Task: estimate the r²SCAN result for a (01-15) slab of NbMo4 (#166).
Answer: workfunction 4.49 eV

Task: estimate the r²SCAN result for a (100) slab of Sc3MgC4 (#71).
Answer: workfunction 3.01 eV

Task: estimate the r²SCAN result for the (011) surface of HfAsTe (Immm).
Answer: workfunction 5.01 eV

Task: estimate the r²SCAN result for a (110) slab of Sc3Sb2Te (#139).
Answer: workfunction 3.67 eV

Q: What does r²SCAN give for a (2-1-13) slab of MnTi3Se6 (#148)?
A: The workfunction is 4.95 eV.

Q: What does r²SCAN give for a (201) slab of ZrCoGe (#62)?
A: The workfunction is 3.86 eV.

Q: What does r²SCAN+rVV10 give for a (211) slab of Zr3Cd2O (#213)?
A: The workfunction is 3.61 eV.

Task: estimate the r²SCAN result for a (105) slab of Hf2Cd (#139).
Answer: workfunction 4.07 eV

Q: What does r²SCAN give for a (110) slab of Ir3Cu (#221)?
A: The workfunction is 5.02 eV.

Q: What does GGA-PBEsol give for a (010) slab of kullerudite (nickel diselenide) (NM calculation)?
A: The workfunction is 5.02 eV.

Task: estimate the GGA-PBEsol result for a (10-11) slab of Zr2AlN MAX phase.
Answer: workfunction 3.92 eV

Task: estimate the r²SCAN result for a (110) slab of Cu2BeGeTe4 (#82).
Answer: workfunction 5.19 eV

Q: What does r²SCAN give for a (11-22) slab of HfRu6P4 (#187)?
A: The workfunction is 4.40 eV.

Q: What does r²SCAN give for the (100) surface of Ca5Cu2 (C2/c)?
A: The workfunction is 2.70 eV.

Q: What does r²SCAN+rVV10 give for a (310) slab of Rb2PtSb (#63)?
A: The workfunction is 1.45 eV.

Q: What does r²SCAN give for a (21-1) slab of Zr5N2 (#15)?
A: The workfunction is 3.10 eV.

Task: estimate the r²SCAN result for a (001) slab of Rh2ZrSi (#62).
Answer: workfunction 4.20 eV

Task: estimate the r²SCAN result for a (0001) slab of CrSi2-type tantalum digermanide.
Answer: workfunction 4.43 eV

Q: What does r²SCAN give for a (331) slab of YZr2Sn (#225)?
A: The workfunction is 3.27 eV.

Q: What does r²SCAN give for a (21-1) slab of Ti5O (#15)?
A: The workfunction is 3.45 eV.

Task: estimate the r²SCAN result for a (010) slab of Li5Mg2Ag5 (#12).
Answer: workfunction 3.59 eV

Q: What does r²SCAN give for a (130) slab of Hf3BeN (#63)?
A: The workfunction is 3.92 eV.

Q: What does r²SCAN+rVV10 give for a (001) slab of PaAs2 (#129)?
A: The workfunction is 4.65 eV.

Q: What does r²SCAN give for the (231) surface of Ta4Ru (I4/m)?
A: The workfunction is 4.19 eV.